First-principles data

Ga2In2Te5Se (P1) was studied in AM05, where its average electron effective mass equals 0.11 m₀.
Within TPSS, BiSr₂SbO₄BrCl (Pm, no. 6) is found to have a hole conductivity effective mass (directional harmonic mean) of 1.566 m₀.
W3Se3S2Te (Cm) (+2.25% shear strain between [100] and [010]) was studied in rev-vdW-DF2, where its onset energy of strong light absorption (abs. coeff. 10/μm) equals 1.734 eV, its spectral reflectance at 589 nm equals 44.18 %, its index of refraction n for 589 nm light equals 4.751, its k (589 nm) equals 0.987, its index of refraction n for 193 nm light equals 1.776 and its k (193 nm) equals 2.380.
Within MACE-MPA-0 (machine-learned potential), CuPt₄Co₃ (P4/mmm, no. 123) is found to have a heat of formation of -0.11 eV atom⁻¹.
PbHgAg₂S₂Te₂ (C2, no. 5) was studied in PET-MAD-S 1.6 (machine-learned potential), where its heat of formation equals -0.16 eV atom⁻¹.
PdNiCo₂ (P2₁/m, no. 11) (on the lattice of Co2NiCu) was studied in hybrid DFT (HSE06) (remark: doubtful: the cell isn't fully relaxed), where its near-Fermi-level density of states (DOS, window half-width ≈ 0.2 eV) equals 0.318 states/eV per atom, its spin polarisation in the vicinity of the Fermi level equals -28.14 % and its max. atomic spin moment m_s equals 2.291 Bohr magnetons.
Within DFT (r2SCAN), Cu₄La₄As₃P (Imm2, no. 44) (at 3 GPa) is found to have a near-Fermi-level density of states (DOS, window half-width ≈ 0.4 eV) of 0.583 states/eV per atom.
Within AM05, Cs3TlF4 (R3m) is found to have a theoretical min. direct gap of 4.754 eV.
Within DFT (r2SCAN), Co₂AgTi (P4/mmm, no. 123) (remark: doubtful) is found to have a magnetic moment per atom of 0.23 μB/atom.
Co2Ni3Pt3Al4 (Pm) (at 15 GPa) was studied in v2-sregTM, where its theoretical VBM–CBM gap equals 0.00 eV.
W3Pt (Pm-3n) (+1% biaxial strain in the (001) plane) was studied in vdW-DF-cx, where its near-Fermi-level density of states (DOS, window half-width ≈ 0.2 eV) equals 0.932 states/eV per atom.
Within DFT (PBEsol), Al₂MnFe (P4/mmm, no. 123) is found to have a bulk modulus of 167 GPa.